Computed values

## TiSi2 in Fddd, Cl trapped at a vacancy of Ti
r²SCAN results
remark: not checked against measurements
log₁₀ c_v for 50% Cl trapping at 100 °C (c_v in vacancies per host atom): -36.2
log₁₀ c_v for 50% Cl trapping at 400 °C (c_v in vacancies per host atom): -20.4
log₁₀ c_v for 50% Cl trapping at 800 °C (c_v in vacancies per host atom): -13.1

## AuAl2 (gold dialuminide) in #225, V_Al–Cl complex
RPBE on rescaled r²SCAN geometries results
remark: not checked against measurements
log₁₀ c_v for 50% Cl trapping at 100 °C (c_v in vacancies per host atom): -26.9
log₁₀ c_v for 50% Cl trapping at 400 °C (c_v in vacancies per host atom): -14.6
log₁₀ c_v for 50% Cl trapping at 800 °C (c_v in vacancies per host atom): -8.9

## NiSi (nickel monosilicide) in #62, V_Si–Cl complex
r²SCAN+rVV10 on rescaled r²SCAN geometries results
remark: not checked against measurements; the small cell strains the interstitial, raising its energy
log₁₀ c_v for 50% Cl trapping at 100 °C (c_v in vacancies per host atom): -55.0
log₁₀ c_v for 50% Cl trapping at 400 °C (c_v in vacancies per host atom): -30.5
log₁₀ c_v for 50% Cl trapping at 800 °C (c_v in vacancies per host atom): -19.2

## TaN (tantalum(III) nitride) in #189, V_Ta–Cl complex, energetically most favorable Ta site
r²SCAN results
remark: not checked against measurements; the small cell strains the interstitial, raising its energy; includes the vacancy's move to another kind of site
log₁₀ c_v for 50% Cl trapping at 100 °C (c_v in vacancies per host atom): -49.7
log₁₀ c_v for 50% Cl trapping at 400 °C (c_v in vacancies per host atom): -27.6
log₁₀ c_v for 50% Cl trapping at 800 °C (c_v in vacancies per host atom): -17.4